Relaxed structures from a DFT study of the reaction SiH2Cl2(g) → SiH2Cl* + Cl* (dissociative adsorption; SiH2Cl goes to the N atom and Cl to the Al atom) at two bonded surface atoms (bare Al and bare N) on clean AlN(11-20)

They can include metastable forms, forms that only their symmetry keeps from distorting, and reference structures, such as a clean host or a free molecule. Many lattices were held, and may come from another functional. Learned potentials proposed many of the starting structures, and made any amorphous part.

A slab (40 Al, 2 Cl, 18 H, 40 N and 1 Si atoms), relaxed in r2SCAN+rVV10 with the first 32 atoms held:
101
Lattice="10.7519 0 0 0 9.9456 0 0 0 25" pbc="T T F"
H 3.729 1.994 6
H 9.105 1.994 6
H 1.647 4.48 6
H 7.022 4.48 6
H 3.729 6.966 6
H 9.105 6.966 6
H 1.647 9.453 6
H 7.022 9.453 6
H 1.376 2.213 6.469
H 6.752 2.213 6.469
H 4 4.699 6.469
H 9.376 4.699 6.469
H 1.376 7.186 6.469
H 6.752 7.186 6.469
H 4 9.672 6.469
H 9.376 9.672 6.469
Al 0.896 0 7.3
Al 6.272 0 7.3
N 0.896 1.898 7.3
N 6.272 1.898 7.3
Al 4.48 2.486 7.3
Al 9.856 2.486 7.3
N 4.48 4.385 7.3
N 9.856 4.385 7.3
Al 0.896 4.973 7.3
Al 6.272 4.973 7.3
N 0.896 6.871 7.3
N 6.272 6.871 7.3
Al 4.48 7.459 7.3
Al 9.856 7.459 7.3
N 4.48 9.357 7.3
N 9.856 9.357 7.3
Al 3.559 0.027 8.84
Al 8.934 0.023 8.843
Al 1.815 2.513 8.843
Al 7.192 2.514 8.844
Al 3.563 4.994 8.846
Al 8.931 4.996 8.846
Al 1.813 7.482 8.845
Al 7.193 7.48 8.842
N 3.599 1.917 8.866
N 8.973 1.911 8.86
N 1.779 4.401 8.866
N 7.147 4.402 8.876
N 3.597 6.881 8.863
N 8.973 6.883 8.86
N 1.779 9.371 8.86
N 7.153 9.368 8.857
Al 0.879 0.02 10.386
Al 6.267 0.019 10.389
N 0.907 1.919 10.385
N 6.289 1.918 10.386
Al 4.499 2.498 10.399
Al 9.861 2.504 10.394
N 4.477 4.398 10.41
N 9.833 4.402 10.392
Al 0.875 4.992 10.398
Al 6.274 4.993 10.436
N 0.905 6.89 10.389
N 6.283 6.887 10.381
Al 4.497 7.482 10.383
Al 9.859 7.474 10.396
N 4.466 9.38 10.387
N 9.841 9.374 10.387
Al 3.564 5.001 11.93
N 7.173 9.338 11.939
N 1.788 9.367 11.947
Al 3.561 0.019 11.973
Al 8.944 0.001 11.988
N 3.578 1.918 11.959
N 8.961 1.899 11.956
Al 1.791 2.496 11.982
Al 7.182 2.5 11.991
N 1.805 4.395 11.955
N 7.137 4.393 12.017
Al 8.942 4.967 12.005
N 3.576 6.878 11.953
N 8.956 6.864 11.96
Al 7.169 7.44 11.988
Al 1.792 7.473 11.986
Al 0.73 0.105 13.308
Al 6.138 0.081 13.297
Al 10.008 2.595 13.323
Al 4.642 7.613 13.274
Al 10.008 7.556 13.32
N 6.279 1.843 13.439
Al 4.61 2.431 13.395
Al 0.768 5.076 13.351
N 6.224 6.848 13.447
N 0.894 1.872 13.473
N 4.425 4.351 13.54
N 9.885 4.362 13.465
N 0.903 6.858 13.479
N 9.851 9.326 13.475
N 4.469 9.375 13.471
Al 6.303 5.048 13.594
H 2.073 4.568 14.832
Si 3.565 4.402 15.002
Cl 6.937 4.408 15.549
Cl 3.656 2.378 15.622
H 3.984 5.29 16.096

A slab (40 Al, 2 Cl, 18 H, 40 N and 1 Si atoms), relaxed in r2SCAN+rVV10 with the first 32 atoms held:
101
Lattice="10.7519 0 0 0 9.9456 0 0 0 25" pbc="T T F"
H 3.729 1.994 6
H 9.105 1.994 6
H 1.647 4.48 6
H 7.022 4.48 6
H 3.729 6.966 6
H 9.105 6.966 6
H 1.647 9.453 6
H 7.022 9.453 6
H 1.376 2.213 6.469
H 6.752 2.213 6.469
H 4 4.699 6.469
H 9.376 4.699 6.469
H 1.376 7.186 6.469
H 6.752 7.186 6.469
H 4 9.672 6.469
H 9.376 9.672 6.469
Al 0.896 0 7.3
Al 6.272 0 7.3
N 0.896 1.898 7.3
N 6.272 1.898 7.3
Al 4.48 2.486 7.3
Al 9.856 2.486 7.3
N 4.48 4.385 7.3
N 9.856 4.385 7.3
Al 0.896 4.973 7.3
Al 6.272 4.973 7.3
N 0.896 6.871 7.3
N 6.272 6.871 7.3
Al 4.48 7.459 7.3
Al 9.856 7.459 7.3
N 4.48 9.357 7.3
N 9.856 9.357 7.3
Al 3.559 0.023 8.843
Al 8.935 0.024 8.843
Al 1.815 2.507 8.844
Al 7.191 2.509 8.845
Al 3.56 4.997 8.843
Al 8.935 4.999 8.844
Al 1.814 7.485 8.842
Al 7.194 7.481 8.847
N 3.596 1.911 8.859
N 8.974 1.915 8.863
N 1.778 4.396 8.861
N 7.154 4.399 8.87
N 3.595 6.884 8.859
N 8.978 6.884 8.871
N 1.778 9.372 8.859
N 7.154 9.37 8.861
Al 0.88 0.018 10.387
Al 6.259 0.014 10.393
N 0.905 1.916 10.386
N 6.28 1.916 10.387
Al 4.485 2.502 10.391
Al 9.865 2.492 10.404
N 4.463 4.401 10.393
N 9.847 4.399 10.41
Al 0.889 4.999 10.383
Al 6.256 4.991 10.403
N 0.904 6.89 10.383
N 6.285 6.886 10.39
Al 4.487 7.475 10.392
Al 9.863 7.484 10.42
N 4.466 9.374 10.387
N 9.839 9.378 10.386
N 3.573 1.901 11.949
Al 8.922 5.015 11.929
N 3.563 6.871 11.944
N 1.792 9.368 11.943
Al 3.568 0.007 11.983
N 8.951 1.9 11.951
Al 1.788 2.477 11.992
Al 7.17 2.477 11.987
N 1.777 4.375 11.95
N 7.172 4.382 11.979
Al 3.571 4.978 11.989
N 8.965 6.882 11.985
Al 1.785 7.479 11.982
Al 7.173 7.459 12
N 7.161 9.356 11.957
Al 8.947 9.935 11.989
Al 0.749 0.094 13.311
Al 6.104 0.096 13.318
Al 4.622 2.583 13.313
Al 0.808 5.119 13.3
Al 4.611 7.563 13.304
Al 9.935 2.417 13.424
Al 6.11 5.064 13.361
N 0.892 1.874 13.481
N 6.256 1.866 13.471
N 4.463 4.351 13.482
N 9.877 4.356 13.502
N 6.233 6.838 13.458
N 0.881 6.869 13.462
Al 9.934 7.549 13.496
N 4.463 9.333 13.476
N 9.86 9.359 13.475
H 8.925 2.615 14.842
H 7.523 4.348 14.991
Si 9.021 4.276 14.994
Cl 8.971 6.646 15.359
Cl 10.02 4.035 16.762
